Calculated properties

According to HSE06 hybrid DFT, the (1 0 0) facet of orthorhombic MgH$_{2}$OCl$_{2}$ (space group Pnma) (4.4 Å film) has a theoretical smallest direct gap of 6.275 eV.
According to r2SCAN+D3(BJ)+SOC, monoclinic ordered Hf$_{0.5}$Zr$_{0.5}$S$_{2}$ (space group C2/c) has a theoretical smallest direct gap of 1.472 eV.